With DFT-PBEsol, we obtain for a foreign Sn atom on the (110) crystal face of tungsten (Im$\bar{3}$m) (Sn adsorbed on the terrace of unreconstructed stepped (5 4 $\bar{1}$), with 11.6 Å terraces and step edges parallel to [1$\bar{1}$1], one adatom every 8.2 Å along the step direction) (remark: converged only to about 0.04 eV) a change in work function (Φ − Φ$_{clean}$) of -0.07 eV.

Calculations on adsorbed atomic Si on the (111) surface of Cu (Fm-3m) (unreconstructed, with the B step (close-packed, with a triangular microfacet), on the vicinal (332) surface with terraces 11.7 Å wide, one Si per 7.6 Å of step, with Si in the terrace's middle, in an fcc hollow, bonded to 3 Cu of the terrace) with DFT-PBEsol (remark: converged only to about 0.04 eV) yield a change in work function (Φ − Φ$_{clean}$) of 0.05 eV.